Simulation summary

According to DFT-LDA, LaNb2Ru3 (P4/mmm) has a D(E) averaged from about 0.4 eV below to about 0.4 eV above E_F of 0.700 states/eV per atom.